Formula & Space group & System & Theory & sum of F atomic spin populations [electrons] & sum of Hf atomic spin populations [electrons] & sum of Nb atomic spin populations [electrons] & sum of O atomic spin populations [electrons] \\
\hline
monoclinic HfO2 & P21/c & Nb on Hf's site next to interstitial F, charge +1, spin 1/2, about C1 symmetry & r²SCAN on HSE06 geometries & 0.10 & -0.02 & 0.00 & 0.93 \\